[GGA-PBE] Al3BN4 (Pm), at 2 GPa: cell volume per atom = 9.4 Å^3/atom